Sc₂GeHfO₇ in Cm, (001) in-plane biaxial strain of -1%
functional: revTPSS
average electron effective mass: 1.50 mₑ

BaPbHf₂O₆ in Pmm2, uniaxial strain ∥ [001]: +2.4%, transverse dimensions constant
functional: SCAN
average electron effective mass: 0.99 mₑ

Sr₂HfZrO₆ in Fm-3m
functional: r2SCAN
average electron effective mass: 0.51 mₑ

NaLiTa₂O₆ in R32, uniaxial strain ε = +4.5% along [1-100]
functional: PBE
average electron effective mass: 0.53 mₑ